{"formula": "N-vacancy defect near the interface between SiO2 and GaN(1-100)", "case": "in GaN, 3.4 Å from interface 2, bonded to 4 Ga atoms", "xc": "HISS", "remark": "one site in one model; the same calculation in HSE06 missed its lab check", "E(+3/+1) − E_V, with E_V of GaN [eV]": 0.92, "E(+1/0) − E_V, with E_V of GaN [eV]": 3.46, "E(0/-1) − E_V, with E_V of GaN [eV]": 3.59}